r2SCAN with half a core hole run on amorphous In-Zn oxide (In:Zn = 5:1), O atom (neighbours In at 2.18 Å (which has 6 O), In at 2.23 Å (5 O), In at 2.28 Å (6 O), In at 2.29 Å (6 O)), defect-free, quenched sample 5, 1 eV broadening, energy scale calibrated to ZnO's measured peak (remark: such values missed their lab check; a learned potential made the glass) finished: rising-edge energy at 0.25 Mb in the O K-edge absorption spectrum = 531.19 eV, normalized first moment of the O K-edge XAS spectrum over 528–548 eV = 538.03 eV, energy of the 1st of 3 peaks in the oxygen K-edge X-ray absorption spectrum = 533.8 eV, energy position of oxygen K-edge XANES peak 2 of 3 = 537.5 eV, O K-edge absorption peak energy (3rd of 3 peaks) = 544.3 eV
r2SCAN+rVV10 run on bare Ru(0001), band of the in-plane vibration of H bonded to three Ru (2 modes per cell) at the reacting site after the step Me* → CH2* + H* (earlier: Me is adsorbed alone), 1.0 nm² cell (remark: such values missed their lab check in r2SCAN+rVV10; the product may have lower forms) finished: harmonic vibrational frequency of the band's lowest mode = 731 1/cm, highest harmonic normal-mode frequency within the band = 763 1/cm
HSE06 on r2SCAN geometries run on amorphous In-Ga-Zn oxide (In:Ga:Zn = 10:1:1), Zn atom (bonded to 4 O; 3.95 Å from the defect) at interstitial H (charge -1; as H on metal; nearest metals In at 1.8 Å, In at 2.8 Å, Zn at 2.9 Å, Ga at 3.2 Å and In at 3.2 Å) (remark: such values missed their lab check; a learned potential made the glass; usually not the lowest form at this charge; includes a lasting rearrangement of the glass) finished: ⁶⁷Zn quadrupolar coupling constant C_Q = 22.0 MHz
PBEsol on rescaled r2SCAN geometries run on cubic trinickel aluminide [Pm-3m, #221], sulfur trapped by the nickel vacancy, S next to 8 Ni and 4 Al, including the vacancy's formation, S taken from H2S with release of H2, removed Ni referred to the pure element (remark: not checked against measurements; run without spin, though r2SCAN would give the crystal moments) finished: energy of solution ΔE_sol (ZPE not included) = 0.20 eV, solution energy E_sol with r²SCAN ZPE = 0.09 eV
DFT-HSE06 run on O vacancy near the interfaces of ZrO2 over SiO2 on Si(001), 0.8 Å into the amorphous SiO2 from interface 3, the second interface of SiO2 with ZrO2, at a site bonded to 1 Si + 2 Zr (remark: one site in one model; one charge is only metastable; a nearby site is lower; a lower state of another sort isn't counted; this method missed its lab check) finished: thermodynamic charge-state transition energy (0/-1) from the top of the silicon valence band = 1.36 eV, separation of the Si conduction-band bottom from the 0/-1 charge-state transition level, E_CBM − ε = -0.23 eV, thermodynamic transition level ε(0/-1) relative to the valence band maximum of amorphous ZrO2 = 4.66 eV, energy from the 0/-1 transition level up to the amorphous ZrO2 CBM = 0.41 eV, thermodynamic transition level ε(0/-1) relative to the valence band maximum of amorphous SiO2 = 5.20 eV, energy from the 0/-1 transition level up to the amorphous SiO2 CBM = 2.27 eV
HSE06 on r2SCAN+rVV10 geometries run on polar orthorhombic (Pca21) ZrO2 with La on 3.12% of the cation sites and H on 1.56% of the anion sites, stress-free, one quasi-random Zr31LaO63H cell, uniform polarization reversal with oxygen crossing the cation planes, through Pbcm (remark: not checked against measurements) finished: switching barrier Eb = 160.6 meV per formula unit
DFT-r2SCAN run on RuSi [Pm-3m], in biaxial tension in (111), equal strains in the plane, free along its normal (remark: past the first instability in r2SCAN) finished: separation of the ruthenium–silicon neighbours most extended by the load when biaxially strained by 18% = 2.912 Å, separation of the ruthenium–silicon neighbours most extended by the load when biaxially strained by 20% = 2.957 Å, separation of the ruthenium–silicon neighbours most extended by the load when biaxially strained by 22% = 3.003 Å, separation of the ruthenium–silicon neighbours most extended by the load when biaxially strained by 24% = 3.048 Å, separation of the ruthenium–silicon neighbours most extended by the load when biaxially strained by 26% = 3.094 Å
r2SCAN+rVV10 run on 2-atom Nb cluster on the bare GaAs(110) surface (remark: this method missed its lab check; reactions weren't searched for, so a lower one may exist) finished: energy of the configuration with broken surface bonds relative to the lowest-energy intact one = -0.36 eV
rev-vdW-DF2 run on α-cristobalite SiO2(101) slab bearing 4.9 single silanols (≡Si-OH) per square nanometer of surface, band of the O-H stretch of hydrogen-bonded OH bonded to Hf and Si (one mode per cell) at the reacting site before the step O-HfCl3* + HCOOH → O-HfCl2(O2CH)* + HCl (earlier: HfCl4 binds at O-H and loses Cl as HCl), 1.6 nm² cell (remark: not checked against measurements) finished: IR intensity per cell with the field normal to the surface = 0.4 km/mol
PBEsol on HSE06 geometries run on beta-gallia [C2/m, #12], nearest-neighbor In_{Ga}–S_{O} pair, charge +1, spin 1/2, on the O site with 3 Ga at a mean 1.91 Å and the Ga site with 6 O at a mean 2.00 Å, about C1 symmetry, nucleus: Ga with 5 O at 1.93 to 2.08 Å and 1 S at 2.34 Å, 2.34 Å from the atom with the most spin (remark: this charge is never the stable one) finished: ⁶⁹Ga nuclear quadrupole coupling eQV_zz/h = -8.23 MHz, integrated spin magnetization in the atom's Voronoi volume = 0.002 electrons
ωB97M-V/C-PCM//B3LYP-D4 run on wet chemical oxidation of the Si-Si bond of SiH(OH)2-SiH3 (Si cluster model) with aqueous H2SO5, 3 further explicit waters, etchant at 1 mol/L, its parts already together, one-step oxidation (remark: this method missed its lab check) finished: G(reactant complex) − G(separated reactants) at 25 °C = 18.8 kJ mol⁻¹, ΔGTS relative to separated reactants, 2 Si-O bond formations, Si-Si scission, O-O scission and transfer of 3 H, 25 °C = 79.6 kJ mol⁻¹, Gibbs free energy of the product complex relative to the separated reactants at 25 °C = -547.8 kJ mol⁻¹
DFT (LDA) run on wurtzite ZnO containing 8.33 at.% cadmium relative to total cations, (0001) film at -3% biaxial strain, one quasi-random Zn44Cd4O48 cell, single domain (remark: not checked against measurements; the gap is narrow, which makes responses unsure) finished: stiffness tensor element c11 = 212 GPa, stiffness tensor element c12 = 143 GPa, stiffness tensor element c13 = 139 GPa, stiffness tensor element c33 = 292 GPa, stiffness tensor element c44 = 30 GPa
DFT-HSE06 run on C-type yttrium(III) oxide, nearest-neighbor Hf_{Y}–H_{i} pair, in its lowest form at each charge (remark: not checked against measurements) finished: lowest eigenvalue of the elastic dipole tensor in charge state 0 (positive for lattice expansion) = -6.6 eV, second-largest principal component of the elastic dipole tensor for charge state 0 (positive if the defect expands the lattice) = -4.6 eV, P1 in the 0 charge state (elastic dipole principal values ordered P1 ≥ P2 ≥ P3, positive for dilatation of the crystal) = -2.2 eV
rev-vdW-DF2//r2SCAN+rVV10 run on CdF2(111) slab, reaction Cd(TMEDA)* + 2 F* → Cd vacancy + CdF2(TMEDA)(g) (TMEDA = tetramethylethylenediamine) at a top Cd atom (originally bonded to 7 F), 1.50 nm² cell (remark: not checked against measurements) finished: desorption energy of the etching product = 3.63 eV
r2SCAN ΔSCF run on non-crystalline In–Ga–Zn oxide with [In]:[Ga]:[Zn] = 2:3:1, In atom (with a share of the trapped electrons; neighbours O at 2.16, 2.16, 2.26 and 2.54 Å; nearest metal Ga at 2.67 Å; 1.78 Å from the defect) at an O vacancy holding one H (charge -1; as H on metal; the missing O was bonded to 1 In and 2 Ga; nearest metals In at 1.8 Å, Ga at 1.8 Å, Ga at 2.4 Å, Zn at 2.8 Å and In at 2.9 Å) (remark: not checked against measurements; a learned potential made the glass; metals trap two of the electrons, and in HSE06 such forms are almost never as stable as charge +1; without the cell's charged background, about 0.2 eV higher per unit of positive charge) finished: In 3d chemical shift in binding energy, referenced to the average of all In sites in the defect-free film = 0.09 eV
PBE0-D3(BJ) on r2SCAN+rVV10 geometries run on silicon-rich hydrogenated amorphous silicon nitride (SiN:H) with 13% H (modelled as Si52N56H16), reaction Si-Si + HCl → Si-Cl + H-Si of one molecule with one Si-Si bond, mean over 3 typical bonds (remark: barely checked against measurements; the glass is a bond-switching model; probably about 0.2 eV too low, to judge by coupled cluster on molecules; many such bonds gave no path; at some sites the attacked bond doesn't fully break) finished: E(TS) − E(free molecule) − E(empty glass) = 2.42 eV, barrier height from the molecule's lowest-energy configuration adjacent to the bond = 0.73 eV
PBEsol on HSE06 geometries run on wurtzite gallium(III) nitride, nearest-neighbor Mn_{Ga}–Sc_{Ga} pair, charge -1, spin 5/2, about Cs symmetry finished: net spin magnetization summed over all Ga sites = 0.17 electrons, net spin magnetization summed over all Mn sites = 4.31 electrons, net spin magnetization summed over all N sites = 0.48 electrons, net spin magnetization summed over all Sc sites = 0.04 electrons
HSE06-D3(BJ)//r2SCAN+rVV10 run on β-Si3N4(10-10) slab capped with 4.5 NH2/nm² and 4.5 NH/nm², etch step (*N)2SiF2 + HF(g) + HF(g) → (*N)SiF3 + *NH + HF(g) (HF breaking the Si-N back bond, with a second HF as the proton's relay; once the site has reacted with 1 HF), 1.32 nm² cell (remark: not checked against measurements) finished: overall reaction energy (isolated reactants to isolated products) = -1.05 eV, adsorbed product complex energy with respect to the isolated reactants = -1.55 eV, desorption energy of the gas-phase product = 0.50 eV
r2SCAN ΔSCF on r2SCAN+rVV10 geometries run on Cl:Si0.5Ge0.5(100)-(2×1) with both atoms of every dimer singly Cl-terminated, surface Si atom (bonded to Cl and 2 Ge, and to F of the adsorbate; 1.2 Å below the adsorbate-free surface's top heavy atom) beside reacted F2 (split into 2 × F (on Si)), coverage 0.82 per nm² (remark: one random arrangement of the alloy; other products may be lower) finished: Si 2p3/2 binding energy (referenced to the vacuum level of the adsorbate-free surface, calibrated to one measured line) = 107.10 eV, Si 2p3/2 core-level shift with respect to the substrate line = 1.79 eV, Si 2p3/2 CLS in the initial-state approximation, relative to the substrate peak = 1.23 eV, ΔBE_final(Si 2p3/2) vs. substrate peak = 0.56 eV
DFT-HSE06 run on 2H-aluminium nitride, nearest-neighbor Be_{Al}–S_{N} pair, in its lowest form at each charge (remark: not checked against measurements) finished: lowest eigenvalue of the elastic dipole tensor in charge state +1, with the Fermi level at the VBM (positive for lattice expansion) = 7.9 eV, intermediate principal value of the force dipole tensor (elastic dipole, positive for dilation of the crystal) in the +1 charge state, EF at the valence band top = 10.6 eV, largest elastic dipole eigenvalue at charge +1, Fermi energy at the valence-band maximum (positive if the lattice expands) = 18.4 eV
RPBE on rescaled rev-vdW-DF2 geometries run on single H_Ir defect on a site 2.2 Å under the stepped (211) surface of Ir, H sits at the side of the vacancy, whose formation is included (remark: the same calculation in rev-vdW-DF2 missed its lab check on pure metals; metastable, as the impurity lies lower away from the site) finished: substitutional energy of H in place of Ir (H from ½ H2 gas, Ir to bulk Ir) = 1.19 eV, segregation energy relative to the equivalent site 4.6 Å below the surface (negative if this site is favored) = -0.72 eV
DFT-r2SCAN run on hexagonal tungsten monocarbide [P-6m2, #187], WC-type structure, in shear on (0001) along [2-1-10], other stresses relaxed (remark: past the first instability in r2SCAN) finished: stiffness of the softest long-wavelength acoustic mode at a shear strain of 17.5% = -31.7 GPa, stiffness of the softest long-wavelength acoustic mode at a shear strain of 21% = -1111.1 GPa
HSE06 ΔSCF on r2SCAN+rVV10 geometries run on bare Cu2O(111), surface Cu atom (bonded to O, and to Cl of the adsorbate; 0.7 Å below the adsorbate-free surface's top heavy atom; Cu-O 1.85 Å, Cu-adsorbate Cl 2.10 Å) beside reacted Si(nPr)Cl3 (split into C3H7Cl2Si (on Cu and O) and Cl (on Cu)), coverage 0.81 per nm² (remark: its lab check passed, but had no case like this; another termination may be more stable; the surface is metastable, as it has a lower form; includes a rearrangement of the slab; its calibration, in a metal, may not carry over; other products may be lower; less sure for a transition metal in a compound) finished: Cu 2p3/2 binding energy (referenced to the vacuum level of the adsorbate-free surface, calibrated to one measured line) = 937.79 eV
r2SCAN+rVV10 run on Ge(100)-(2×1):I with one I per dimer atom, etch step (*Ge)2(*GeI)GeI + HI(g) → (*Ge)2GeI2 + *GeHI (HI breaking the Ge-Ge dimer bond), 1.28 nm² cell finished: r(Ge–I) (newly formed bond, product) = 2.57 Å, r(Ge–H) (newly formed bond, product) = 1.54 Å